Formula	Symmetry	System	Functional	Remark	Result
Sn-doped non-polar orthorhombic HfO₂ (Pbcn), Sn on 3.12% of cation sites, 3.12% of O sites vacant and uncompensated	-	zero stress, one Hf₃₁SnO₆₂ special quasirandom structure (SQS)	LDA	not checked against measurements	short lattice constant of the pseudocubic cell 4.893 Å; length of the middle pseudocubic axis 5.135 Å; length of the longest pseudocubic cell edge 5.620 Å
InP	-	missing P atom, charge +2, spin 1/2, about C3v symmetry, nucleus: In with 4 P at 2.55 to 2.59 Å, 3.99 Å from the atom with the most spin, mean of 3 alike	PBEsol on HSE06 geometries	this charge is never the stable one; the isotropic part lacks core polarization	isotropic hyperfine coupling constant a_iso for ¹¹⁵In 17.4 MHz; b(¹¹⁵In) (A∥ = a + 2b) 1.93 MHz
polar orthorhombic (Pca21) ZrO2 with Lu on 6.25% of the cation sites and Nb on 6.25% of the cation sites	-	stress-free, one quasi-random Zr28Lu2Nb2O64 cell, uniform polarization reversal with oxygen crossing the cation planes, through Pbcm	r2SCAN+rVV10	-	volume per cation at the transition state 33.07 Å³; calculated bandgap (at the transition state) 3.70 eV
Cl-covered Si(001)-2×1	-	reaction SiH4(g) + Cl* → H* + SiH3Cl(g) (exchange with a surface group; the two bonds swap partners) at a surface Ge atom next to Ge, 2.36 nm² cell	ωB97M-V//r2SCAN+rVV10	not checked against measurements	energy of adsorption before reaction, with negative values for bound states -0.16 eV
isolated slab with 12 metal-atom layers built from bulk ferroelectric Pca21 ZrO₂ in the (011) orientation	-	c-axis polarization, per 38 Å² cell: 1 extra F⁻ on the positive side, 1 F in place of O on the negative side	r2SCAN+rVV10	not checked against measurements; the k-mesh can miss a band edge	IP of the P+ surface 8.16 eV; IP on the negative side of the polarization 6.08 eV; P+ surface electron affinity 4.36 eV; electron affinity of the negative polar surface 2.27 eV; calculated bandgap (counting any surface states) 3.81 eV
biaxially strained (−1.5%) clean Si(001)-(2×1)	-	neutral Sb atom on Si's site, surface supercell of 2.29 nm²	r2SCAN+rVV10	-	bond-averaged d(Sb–host) for Sb in the surface atomic layer 2.62 Å; average antimony–host bond length (antimony in the second atomic layer) 2.58 Å; mean length of the Sb atom's bonds to the host (in the third atomic layer (between the dimer rows)) 2.58 Å; mean length of the Sb atom's bonds to the host (in the third atomic layer (under a dimer row)) 2.77 Å; mean length of the Sb atom's bonds to the host (in the fourth atomic layer (between the dimer rows)) 2.57 Å; mean length of the Sb atom's bonds to the host (in the fourth atomic layer (under a dimer row)) 2.54 Å
gas-phase reaction ZrCpBr3 → ZrCpBr2 + Br	-	-	a collision-limit estimate on CCSD(T)//PBE0-D3(BJ)	not checked against measurements	upper-bound log10 k(p→∞) at 200 °C, with k in s⁻¹ -25.2; upper-bound log10 k(p→∞) at 300 °C, with k in s⁻¹ -17.6; upper-bound log10 k(p→∞) at 400 °C, with k in s⁻¹ -12.3
monoclinic ordered Hf₀.₅Zr₀.₅O₂	Pc, monoclinic	vacancy-N pair (v_{O}–N_{O}), polar orthorhombic phase, Hf and Zr in alternate (001) planes, charge 0, spin 1/2, on the O site with 1 Hf and 2 Zr at a mean 2.11 Å and the O site with 2 Hf and 2 Zr at a mean 2.19 Å, about C1 symmetry, nucleus: O with 2 Zr at 2.06 to 2.13 Å and 1 Hf at 2.14 Å, 2.13 Å from the atom with the most spin	PBEsol on HSE06 geometries	-	isotropic ¹⁷O hyperfine constant A_iso -6.37 MHz; anisotropic ¹⁷O hyperfine coupling constant b (A∥ = a + 2b) -2.74 MHz; C_Q(¹⁷O) 0.82 MHz; site spin magnetisation (Voronoi-cell integration) 0.043 electrons
AlMe3 adsorbed on fluorinated bixbyite Y2O3(111), with 9.3 F per nm²	-	undissociated, 0.52 molecules/nm²	HSE06-D3//r2SCAN+rVV10	not checked against measurements; one of several forms of this termination; counts from the monomer, though the vapour can be largely dimers	electronic adsorption energy ΔE_ads, exothermic negative -2.30 eV
a Si vacancy with added H near the interface of HfO2/SiO2 on Si0.75Ge0.25(001) strained to Si	-	3.1 Å into the Si0.75Ge0.25 from interface 1, the upper (001) face of Si0.75Ge0.25 against SiO2	HSE06	one site in one model; the defect moves or rebonds away from this site; an unsure charge correction; not checked against measurements	binding energy with respect to atomic H (positive = exothermic binding), q = -4 → -4 2.27 eV; E_bind(H) (relative to the isolated atom, ε_F at the VBM of Si₀.₇₅Ge₀.₂₅, positive if exothermic) 2.27 eV; energy released on binding a free H atom with the Fermi level in the middle of the Si₀.₇₅Ge₀.₂₅ band gap 2.27 eV; E_b vs. free H atom (E_F = E_c of Si₀.₇₅Ge₀.₂₅, > 0 if bound) 2.27 eV
Ir(111) slab, initially bare, with H surface coverage of 5.2 atoms per square nanometre	-	removal of one surface atom as IrH(g), cell area 0.76 nm²	r2SCAN+rVV10	not checked against measurements; an upper bound	energy of removal at the most favourable site found, using surface ligands where any are needed 8.82 eV
amorphous SiO₂ with a surface OH concentration of 4.1 × 10¹⁴ cm⁻²	-	etch step (*O)SiF3 + PF3(g) → *OPF2 + SiF4(g) (PF3 breaking the last Si-O back bond; once the site has reacted with 2 HF), four-coordinate Si site, Si-F = 1.56/1.57/1.57 Å and Si-O = 1.60 Å in the initial state, 1.60 Å bond dissociates, 1.45 nm² periodic cell	HSE06-D3(BJ)//r2SCAN+rVV10 with a ωB97M-V cluster correction	not checked against measurements; a better way to the gas may need less; one patch of a glass that a learned potential made; one site of one small amorphous model; the surface is metastable, as it has a lower form	desorption energy of the gas-phase product 0.27 eV
InGaZnO4	P2/m	Al on Zn's site next to interstitial O, Ga and Zn ordered in rows, charge +1, C1 symmetry, local vibrational mode: the highest of 4, mainly a stretch of O-O	PBEsol at r2SCAN's lattice	its lab check passed, but had no case like this	ω_harm 922 1/cm
Rh in place of one Si atom 4.4 Å below the Si-terminated tetragonal MoSi2(112) surface	-	-	r2SCAN+rVV10 on rescaled rev-vdW-DF2 geometries	the same calculation in rev-vdW-DF2 missed its lab check on pure metals	Rh_Si defect formation energy with chemical potentials from solid Rh and solid Si 2.60 eV
Co(0001) (clean surface)	-	Si atom (in C2H6Si; bonded to 2 C, and to 2 Co of the surface) of the adsorbed product of the step SiMe3* → SiMe2* + Me* (earlier: SiMe3(NMe2) dissociates at its bond to NMe2), surface coverage 1.19 nm⁻²	r2SCAN ΔSCF on r2SCAN+rVV10 geometries	its lab check passed, but had no case like this; the product may have lower forms	E_B(Si 2p3/2) (E_F = 0, calibrated to one experimental line) 99.07 eV
perovskite-structured SrHfO₃	-	(001) film, biaxial ε_∥ = +3%, SG Pnma, pc axes a ≤ b, monodomain, 0 K, const. strain	r2SCAN+rVV10 with PBEsol's Born charges and ε∞	not checked against measurements	secant permittivity along the film normal between ±1 MV/cm 25.3; out-of-plane ΔP at 1 MV/cm 2.16 μC/cm2; energy stored per unit volume at a through-thickness field of 1 MV/cm 1.07 J/cm³
a-InGaZnO (In:Ga:Zn = 5:1:3)	-	Zn atom (bonded to 3 O and 1 H; to 4 O without the defect; 1.80 Å from the defect) at an O vacancy holding one H (charge +1; as H on metal; the missing O was bonded to 1 Ga and 2 Zn; nearest metals Ga at 1.8 Å, Zn at 2.0 Å, Zn at 2.3 Å, Zn at 2.9 Å and Zn at 3.2 Å)	r2SCAN	not checked against measurements; a learned potential made the glass; without the cell's charged background, about 0.2 eV higher per unit of positive charge; with the core hole its sign may differ	initial-state Zn 1s core-level binding energy shift relative to the Zn average in the defect-free film 0.53 eV; Zn 1s BE shift (initial state only, same atom, defective minus pristine) 0.84 eV
amorphous indium-zinc oxide (1:1 In:Zn)	-	O atom (bonded to 3 In and 1 Zn; 3.53 Å from the defect) at interstitial H (charge +1; as a hydroxyl; nearest metals In at 2.6 Å, Zn at 2.6 Å, In at 2.7 Å, In at 2.9 Å and In at 3.0 Å)	r2SCAN	such values missed their lab check; a learned potential made the glass; includes a lasting rearrangement of the glass	¹⁷O quadrupole coupling constant (C_Q) 3.18 MHz; quadrupolar asymmetry parameter η_Q 0.40
the reaction SiHCl3* → SiCl3* + H* on Si-terminated CoSi2(111) precovered with 9.0 Cl per nm²	-	1.12 nm² cell	harmonic transition-state theory on optB88-vdW//rev-vdW-DF2	the same calculation in rev-vdW-DF2 missed its lab check on clean surfaces' barriers; the barrier may be too high, as the path starts above the reactants' lowest state; the surface itself rearranges; the layer rearranges into a higher form than its reference, and a lower one may exist; may include a further rebuilding of the surface; may be too fast, as any rise to the separated fragments isn't counted	log10 of the reactive sticking probability at 300 °C, assuming no blocking by the layer -24.7
reaction dmpd* + O* → CH3C(CH2)CC(CH2)CH3* + OH* on Ru(10-11)	-	dmpd: 2,4-dimethylpentadienyl	rev-vdW-DF2	this method missed its lab check	barrier height from the separately adsorbed reactants 1.39 eV
α-AlF₃(011̄2) at the pentacoordinated surface site	-	reaction Al* + 3 F* + 3 HCOOH(g) → Al vacancy + Al(HCOO)3(g) + 3 HF(g) at a top Al atom (originally bonded to 5 F), cell area 1.92 nm²	r2SCAN+rVV10	this method missed its lab check on which materials etch	overall reaction energy per atom removed 5.49 eV
gas-phase abstraction Ru(EtCp)2 + H → Ru(cyclo[C(CH2CH2)CHCHCHCH])(EtCp) + H2	-	-	ωB97X-D3(BJ)	-	q_Hirshfeld(Ru) in product 1 0.29 e; H–H bond distance (new bond, second product) 0.76 Å; MBO(H–H) for the new bond in product 2 1.00
bare TiN(100)	-	reaction MoOF4 → MoOF3* + F* at a full inhibitor layer of acetic acid (bound by AcOH → C2H3O2* + ½ H2; 5.6 per nm²), 1.78 nm² cell	rev-vdW-DF2//r2SCAN+rVV10	not checked against measurements; other bonds change too; the inhibitors move aside, over an unknown barrier	reaction energy to the adsorbed products, relative to the separated reactants -0.74 eV
the aqueous equilibrium [Ba(H2O)9]²⁺ + C2H4NO2⁻ ⇌ [Ba(C2H4NO2)(H2O)8]⁺ + H2O	-	ligand, in any protonation state: glycinate	PBE0-D3(BJ)/SMD//B3LYP-D4 with 12 explicit outer waters	the same calculation in ωB97M-V/SMD missed its lab check; the method's mean absolute error on like measurements is 2.2 log units	binding constant expressed as log10 K at 25 °C -0.1